First-principles data

At the r2SCAN+rVV10 level, the reaction GaCl3(g) + H* → GaCl2* + HCl(g) (exchange with a surface group; the molecule's Cl atom bonds to the surface group's H atom, and the rest of the molecule stays on the surface) at a surface Al atom on H-terminated AlN(0001) (0.75 ML H coverage, 1.00 nm² surface cell) (remark: not checked against measurements; other bonds change too) shows an E_rxn (separated products vs. separated reactants) of -1.55 eV, a reaction energy from separated reactants to adsorbed products, before desorption of -1.87 eV and an E_des of the gaseous product of 0.32 eV. According to rev-vdW-DF2, cyclo[CH(O)CHCHCHCH]_ads → cyclo[CCH(O)CHCHCH]_ads + H_ads at the ruthenium (10-15) surface (remark: not checked against measurements) has an energy of reaction with all species adsorbed separately of -0.15 eV. According to r2SCAN+rVV10//rev-vdW-DF2, the reaction Ti(CH3CH(CH3)O)3* → Ti(CH3CH(CH3)O)2* + CH3CH(CH3)O* on N/Ti-terminated TiN(100) (remark: this method puts whole depositions too far uphill) has an energy of reaction with all species adsorbed separately of 0.70 eV. According to rev-vdW-DF2 on r2SCAN+rVV10 geometries, the reaction Si-N + H2 → Si-H + H-N of one molecule with one Si-N bond in Si3N4 with an amorphous structure (one scissile bond of 1.79 Å selected for a low-lying transition state, with 4 N around the target Si and 3 Si around the leaving N, whose other bonds are at 108° and 123° to it) (remark: the same calculation in r2SCAN+rVV10 missed its lab check on reaction energies; a learned potential made the glass) has an energy of the product minus that of the free molecule plus the empty glass of 0.21 eV.